First-principles data

At the DFT-LDA level, polar orthorhombic (Pca21) ZrO2 with Ga on 6.25% of the cation sites and compensating vacancies on 1.56% of the O sites (single-domain (111) epitaxial film at 0% in-plane biaxial strain, single Zr30Ga2O63 SQS, 1 ∥ long axis, 3 ∥ polarization defined relative to the fluorite phase) (remark: not checked against measurements) shows a stiffness coefficient C11 of 348 GPa, a stiffness coefficient C22 of 391 GPa, a stiffness coefficient C33 of 389 GPa, a stiffness coefficient C23 of 137 GPa, a stiffness coefficient C13 of 120 GPa and a stiffness coefficient C12 of 149 GPa.

At the DFT (PBEsol) level, polar orthorhombic (Pca21) Hf0.5Zr0.5O2 with Gd on 6.25% of the cation sites and compensating vacancies on 1.56% of the O sites ((111) film at +1% biaxial strain, one quasi-random Hf15Zr15Gd2O63 cell, single domain, axis 1 the long one and 3 along the polarization as counted from fluorite) (remark: not checked against measurements) shows a stiffness coefficient C11 of 330 GPa, a stiffness coefficient C22 of 360 GPa, a stiffness coefficient C33 of 357 GPa, a stiffness coefficient C23 of 118 GPa, a stiffness coefficient C13 of 101 GPa and a stiffness coefficient C12 of 128 GPa.

At the r2SCAN meta-GGA level, polar orthorhombic (Pca21) Hf0.5Zr0.5O2 with Mg on 6.25% of the cation sites and compensating vacancies on 3.12% of the O sites (single-domain (111) epitaxial film at +2% in-plane biaxial strain, single Hf15Zr15Mg2O62 SQS, 1 ∥ long axis, 3 ∥ polarization defined relative to the fluorite phase) (remark: not checked against measurements) shows a stiffness coefficient C11 of 263 GPa, a stiffness coefficient C22 of 358 GPa, a stiffness coefficient C33 of 371 GPa, a stiffness coefficient C23 of 113 GPa, a stiffness coefficient C13 of 72 GPa and a stiffness coefficient C12 of 92 GPa.

At the r2SCAN meta-GGA level, polar orthorhombic (Pca21) Hf0.5Zr0.5O2 with Cd on 9.38% of the cation sites and compensating vacancies on 4.69% of the O sites (stress-free, one quasi-random Zr15Hf14Cd3O61 cell, single domain, axis 1 the long one and 3 along the polarization as counted from fluorite) (remark: not checked against measurements; the polar phase is strongly distorted; a more distorted form of the stress-free polar phase is lower) shows a stiffness coefficient C11 of 296 GPa, a stiffness coefficient C22 of 369 GPa, a stiffness coefficient C33 of 370 GPa, a stiffness coefficient C23 of 123 GPa, a stiffness coefficient C13 of 104 GPa and a stiffness coefficient C12 of 120 GPa.

According to r2SCAN+rVV10, wurtzite AlN with Zn on 8.33% of the cation sites and Zr on 8.33% of the cation sites ((0001) film at 0% biaxial strain, one quasi-random Al40Zn4Zr4N48 cell, single domain) (remark: not checked against measurements) has a stiffness coefficient C11 of 358 GPa, a stiffness coefficient C12 of 144 GPa, a stiffness coefficient C13 of 116 GPa, a stiffness coefficient C33 of 323 GPa and a stiffness coefficient C44 of 105 GPa.

At the DFT (PBEsol) level, magnesium-doped wurtzite ZnO, 50% of cation sites, column-ordered along the c direction (Zn24Mg24O48 supercell, zero stress, monodomain) (remark: not checked against measurements) shows a stiffness coefficient C11 of 195 GPa, a stiffness coefficient C12 of 111 GPa, a stiffness coefficient C13 of 99 GPa, a stiffness coefficient C33 of 177 GPa and a stiffness coefficient C44 of 43 GPa.

At the DFT (PBEsol) level, wurtzite AlN with Y on 33.3% of the cation sites ((0001) film at 0% biaxial strain, one quasi-random Al32Y16N48 cell, single domain) (remark: not checked against measurements) shows a stiffness coefficient C11 of 245 GPa, a stiffness coefficient C12 of 131 GPa, a stiffness coefficient C13 of 120 GPa, a stiffness coefficient C33 of 208 GPa and a stiffness coefficient C44 of 73 GPa.

According to r2SCAN meta-GGA, GaN (wurtzite), Zn content 16.7% and Ti content 16.7% of cation sites (zero stress, one Ga32Zn8Ti8N48 special quasirandom structure (SQS), single-domain) (remark: not checked against measurements) has a stiffness coefficient C11 of 312 GPa, a stiffness coefficient C12 of 134 GPa, a stiffness coefficient C13 of 110 GPa, a stiffness coefficient C33 of 318 GPa and a stiffness coefficient C44 of 80 GPa.

According to r2SCAN+rVV10, polar orthorhombic (space group No. 29) Hf0.5Zr0.5O2 co-substituted with Gd (6.25% of cation sites) and Sc (6.25% of cation sites) plus compensating O-site vacancies (3.12% of O sites) (σ = 0, Hf14Zr14Gd2Sc2O62 SQS (one configuration), monodomain, direction 1 = longest axis, direction 3 = +P defined from the fluorite structure) (remark: not checked against measurements; the polar phase is strongly distorted) has a stiffness coefficient C11 of 323 GPa, a stiffness coefficient C22 of 416 GPa, a stiffness coefficient C33 of 409 GPa, a stiffness coefficient C23 of 137 GPa, a stiffness coefficient C13 of 104 GPa and a stiffness coefficient C12 of 130 GPa.

At the HSE06 hybrid DFT level, wurtzite Al0.75Sc0.25N with Mg on 6.25% of the cation sites and compensating vacancies on 2.08% of the N sites (stress-free, one quasi-random Al33Sc12Mg3N47 cell, single domain) (remark: not checked against measurements) shows a stiffness coefficient C11 of 302 GPa, a stiffness coefficient C12 of 142 GPa, a stiffness coefficient C13 of 121 GPa, a stiffness coefficient C33 of 218 GPa and a stiffness coefficient C44 of 99 GPa.

According to r2SCAN+rVV10, polar orthorhombic (Pca21) Hf0.5Zr0.5O2 with Sc on 6.25% of the cation sites and compensating vacancies on 1.56% of the O sites (single-domain (001) epitaxial film at +3% in-plane biaxial strain, single Hf15Zr15Sc2O63 SQS, 1 ∥ long axis, 3 ∥ polarization defined relative to the fluorite phase) (remark: not checked against measurements) has a stiffness coefficient C11 of 171 GPa, a stiffness coefficient C22 of 340 GPa, a stiffness coefficient C33 of 335 GPa, a stiffness coefficient C23 of 98 GPa, a stiffness coefficient C13 of 48 GPa and a stiffness coefficient C12 of 33 GPa.

According to r2SCAN meta-GGA, wurtzite AlN doped with 16.7% Lu on the cation sites ((0001) growth plane, -2% biaxial strain, one quasi-random Al40Lu8N48 simulation cell, free of domain walls) (remark: not checked against measurements) has a stiffness coefficient C11 of 359 GPa, a stiffness coefficient C12 of 160 GPa, a stiffness coefficient C13 of 125 GPa, a stiffness coefficient C33 of 337 GPa and a stiffness coefficient C44 of 92 GPa.

According to r2SCAN meta-GGA, wurtzite Al0.67Sc0.33N doped with 16.7% Ga on the cation sites ((0001) growth plane, +2% biaxial strain, one quasi-random Al24Sc16Ga8N48 simulation cell, free of domain walls) (remark: not checked against measurements) has a stiffness coefficient C11 of 287 GPa, a stiffness coefficient C12 of 132 GPa, a stiffness coefficient C13 of 123 GPa, a stiffness coefficient C33 of 177 GPa and a stiffness coefficient C44 of 109 GPa.

According to DFT-LDA, wurtzite GaN doped with 8.33% La on the cation sites (zero stress, one Ga44La4N48 special quasirandom structure (SQS), single-domain) (remark: not checked against measurements) has a stiffness coefficient C11 of 306 GPa, a stiffness coefficient C12 of 134 GPa, a stiffness coefficient C13 of 108 GPa, a stiffness coefficient C33 of 339 GPa and a stiffness coefficient C44 of 79 GPa.

At the DFT (PBEsol) level, wurtzite Al0.75Sc0.25N with Hf on 6.25% of the cation sites and compensating vacancies on 2.08% of the cation sites ((0001) film at +2% biaxial strain, one quasi-random Al32Sc12Hf3N48 cell, single domain) (remark: not checked against measurements) shows a stiffness coefficient C11 of 275 GPa, a stiffness coefficient C12 of 140 GPa, a stiffness coefficient C13 of 128 GPa, a stiffness coefficient C33 of 125 GPa and a stiffness coefficient C44 of 115 GPa.

At the DFT (PBEsol) level, polar orthorhombic (Pca21) Hf0.5Zr0.5O2 with Ce on 6.25% of the cation sites ((001) film at +2% biaxial strain, one quasi-random Hf15Zr15Ce2O64 cell, single domain, axis 1 the long one and 3 along the polarization as counted from fluorite) (remark: not checked against measurements) shows a stiffness coefficient C11 of 249 GPa, a stiffness coefficient C22 of 352 GPa, a stiffness coefficient C33 of 335 GPa, a stiffness coefficient C23 of 110 GPa, a stiffness coefficient C13 of 77 GPa and a stiffness coefficient C12 of 82 GPa.

According to DFT-LDA, AlN (wurtzite), Mg content 16.7% and Ta content 8.33% of cation sites ((0001) growth plane, 0% biaxial strain, one quasi-random Al36Mg8Ta4N48 simulation cell, free of domain walls) (remark: not checked against measurements) has a stiffness coefficient C11 of 331 GPa, a stiffness coefficient C12 of 138 GPa, a stiffness coefficient C13 of 118 GPa, a stiffness coefficient C33 of 270 GPa and a stiffness coefficient C44 of 99 GPa.

At the DFT-LDA level, polar orthorhombic (Pca21) Hf0.75Zr0.25O2 with Ba on 3.12% of the cation sites and compensating vacancies on 1.56% of the O sites (σ = 0, Hf23Zr8BaO63 SQS (one configuration), monodomain, direction 1 = longest axis, direction 3 = +P defined from the fluorite structure) (remark: not checked against measurements) shows a stiffness coefficient C11 of 400 GPa, a stiffness coefficient C22 of 371 GPa, a stiffness coefficient C33 of 367 GPa, a stiffness coefficient C23 of 123 GPa, a stiffness coefficient C13 of 126 GPa and a stiffness coefficient C12 of 156 GPa.

At the r2SCAN meta-GGA level, wurtzite Ga0.75Sc0.25N with In on 16.7% of the cation sites (stress-free, one quasi-random Ga28Sc12In8N48 cell, single domain) (remark: not checked against measurements) shows a stiffness coefficient C11 of 276 GPa, a stiffness coefficient C12 of 131 GPa, a stiffness coefficient C13 of 114 GPa, a stiffness coefficient C33 of 249 GPa and a stiffness coefficient C44 of 73 GPa.

At the r2SCAN+rVV10 level, wurtzite GaN doped with 41.7% Lu on the cation sites (zero stress, one Ga28Lu20N48 special quasirandom structure (SQS), single-domain) (remark: not checked against measurements) shows a stiffness coefficient C11 of 244 GPa, a stiffness coefficient C12 of 131 GPa, a stiffness coefficient C13 of 124 GPa, a stiffness coefficient C33 of 197 GPa and a stiffness coefficient C44 of 67 GPa.

At the r2SCAN meta-GGA level, polar orthorhombic (Pca21) HfO2 with Ni on 3.12% of the cation sites and compensating vacancies on 1.56% of the O sites (stress-free, one quasi-random Hf31NiO63 cell, single domain, axis 1 the long one and 3 along the polarization as counted from fluorite) (remark: not checked against measurements) shows a stiffness coefficient C11 of 365 GPa, a stiffness coefficient C22 of 398 GPa, a stiffness coefficient C33 of 400 GPa, a stiffness coefficient C23 of 130 GPa, a stiffness coefficient C13 of 108 GPa and a stiffness coefficient C12 of 139 GPa.

At the r2SCAN+rVV10 level, wurtzite GaN with 18.8% Mg on the cation sublattice compensated by V_N on 6.25% of N sites (zero stress, one Ga39Mg9N45 special quasirandom structure (SQS), single-domain) (remark: not checked against measurements) shows a stiffness coefficient C11 of 266 GPa, a stiffness coefficient C12 of 111 GPa, a stiffness coefficient C13 of 86 GPa, a stiffness coefficient C33 of 296 GPa and a stiffness coefficient C44 of 72 GPa.

At the DFT (PBEsol) level, Al0.67Sc0.33N (wurtzite), Ca content 2.08% and Ti content 2.08% of cation sites (zero stress, one Al30Sc16TiCaN48 special quasirandom structure (SQS), single-domain) (remark: not checked against measurements) shows a stiffness coefficient C11 of 286 GPa, a stiffness coefficient C12 of 147 GPa, a stiffness coefficient C13 of 132 GPa, a stiffness coefficient C33 of 173 GPa and a stiffness coefficient C44 of 95 GPa.

According to r2SCAN meta-GGA, wurtzite GaN doped with 37.5% Sc on the cation sites (zero stress, one Ga30Sc18N48 special quasirandom structure (SQS), single-domain) (remark: not checked against measurements) has a stiffness coefficient C11 of 278 GPa, a stiffness coefficient C12 of 137 GPa, a stiffness coefficient C13 of 124 GPa, a stiffness coefficient C33 of 220 GPa and a stiffness coefficient C44 of 76 GPa.

At the HSE06 hybrid DFT level, polar o-phase ZrO2:Ge (12.5% of cations) with the Ge atoms clustered on neighbouring sites (stress-free Zr28Ge4O64 cell, monodomain, 1 = long axis, 3 = polarization direction with fluorite as the nonpolar reference) (remark: not checked against measurements) shows a stiffness coefficient C11 of 259 GPa, a stiffness coefficient C22 of 383 GPa, a stiffness coefficient C33 of 373 GPa, a stiffness coefficient C23 of 133 GPa, a stiffness coefficient C13 of 66 GPa and a stiffness coefficient C12 of 113 GPa.

According to r2SCAN meta-GGA, polar orthorhombic (Pca21) Hf0.5Zr0.5O2 with Ca on 3.12% of the cation sites and compensating vacancies on 1.56% of the O sites (single-domain (111) epitaxial film at 0% in-plane biaxial strain, single Zr16Hf15CaO63 SQS, 1 ∥ long axis, 3 ∥ polarization defined relative to the fluorite phase) (remark: not checked against measurements) has a stiffness coefficient C11 of 357 GPa, a stiffness coefficient C22 of 388 GPa, a stiffness coefficient C33 of 387 GPa, a stiffness coefficient C23 of 128 GPa, a stiffness coefficient C13 of 109 GPa and a stiffness coefficient C12 of 139 GPa.

At the r2SCAN meta-GGA level, O-substituted wurtzite Al0.83Sc0.17N (anion-site fraction 12.5%) with compensating cation vacancies (cation-site fraction 4.17%) (zero stress, one Al38Sc8N42O6 special quasirandom structure (SQS), single-domain) (remark: not checked against measurements) shows a stiffness coefficient C11 of 320 GPa, a stiffness coefficient C12 of 132 GPa, a stiffness coefficient C13 of 119 GPa, a stiffness coefficient C33 of 251 GPa and a stiffness coefficient C44 of 102 GPa.

According to DFT (PBEsol), AlN (wurtzite), Ca content 8.33% and Zr content 8.33% of cation sites ((0001) growth plane, +1% biaxial strain, one quasi-random Al40Ca4Zr4N48 simulation cell, free of domain walls) (remark: not checked against measurements) has a stiffness coefficient C11 of 296 GPa, a stiffness coefficient C12 of 126 GPa, a stiffness coefficient C13 of 113 GPa, a stiffness coefficient C33 of 240 GPa and a stiffness coefficient C44 of 96 GPa.

At the r2SCAN meta-GGA level, AlN (wurtzite), Ga content 16.7% and Y content 16.7% of cation sites (zero stress, one Al32Ga8Y8N48 special quasirandom structure (SQS), single-domain) (remark: not checked against measurements) shows a stiffness coefficient C11 of 306 GPa, a stiffness coefficient C12 of 136 GPa, a stiffness coefficient C13 of 113 GPa, a stiffness coefficient C33 of 293 GPa and a stiffness coefficient C44 of 91 GPa.

According to DFT-LDA, polar orthorhombic HfO2 (space group Pca2_1) with 6.25% of the cations replaced by La and 3.12% of the anions replaced by F (σ = 0, Hf30La2O62F2 SQS (one configuration), monodomain, direction 1 = longest axis, direction 3 = +P defined from the fluorite structure) (remark: not checked against measurements) has a stiffness coefficient C11 of 387 GPa, a stiffness coefficient C22 of 398 GPa, a stiffness coefficient C33 of 386 GPa, a stiffness coefficient C23 of 144 GPa, a stiffness coefficient C13 of 130 GPa and a stiffness coefficient C12 of 164 GPa.

According to DFT-LDA, polar orthorhombic (Pca21) HfO2 with Ba on 6.25% of the cation sites and compensating vacancies on 3.12% of the O sites (single-domain (001) epitaxial film at 0% in-plane biaxial strain, single Hf30Ba2O62 SQS, 1 ∥ long axis, 3 ∥ polarization defined relative to the fluorite phase) (remark: not checked against measurements) has a stiffness coefficient C11 of 380 GPa, a stiffness coefficient C22 of 340 GPa, a stiffness coefficient C33 of 347 GPa, a stiffness coefficient C23 of 114 GPa, a stiffness coefficient C13 of 119 GPa and a stiffness coefficient C12 of 144 GPa.

According to r2SCAN meta-GGA, polar orthorhombic (Pca21) HfO2 with Mg on 3.12% of the cation sites and compensating vacancies on 1.56% of the O sites ((111) film at -1% biaxial strain, one quasi-random Hf31MgO63 cell, single domain, axis 1 the long one and 3 along the polarization as counted from fluorite) (remark: not checked against measurements) has a stiffness coefficient C11 of 398 GPa, a stiffness coefficient C22 of 411 GPa, a stiffness coefficient C33 of 409 GPa, a stiffness coefficient C23 of 136 GPa, a stiffness coefficient C13 of 120 GPa and a stiffness coefficient C12 of 154 GPa.